Calculated properties

1. C28P10OCl6 in P3, No. 143: r²SCAN+rVV10 volume per atom 14.9 Å^3/atom
2. CoVO4 in Pnc2, No. 30: r2SCAN volume per atom 9.1 Å^3/atom
3. LiAlO2 in I-42d, No. 122: r²SCANh formation enthalpy -2.96 eV per atom; vs observed: LiAlO2 (phase not stated): formation enthalpy = -1188.7 kJ/mol (298 K)
4. Ca2NBr in R-3m: r2SCAN total magnetic moment per atom 0.00 μ_B/atom
5. Ca2RuO4 in P21/c: r2SCAN maximum spin polarization of the current over all directions 0.0 %, maximum altermagnetic splitting ΔE_max 0.00 eV, average AM spin splitting 0.000 eV, energy gain of the most stable altermagnetic configuration over the lowest non-altermagnetic one -6.3 meV per magnetic atom
6. Cs2K2AuSb in P-6m2: r²SCAN+rVV10 shear modulus 9 GPa, Young's modulus 23 GPa
7. MoSbTe2 in P-3m1, No. 164: r²SCAN+D4 volume per atom 27.6 Å^3/atom
8. ZrFe4P2 in P4_2/mnm, No. 136: PBEsol formation enthalpy -0.81 eV per atom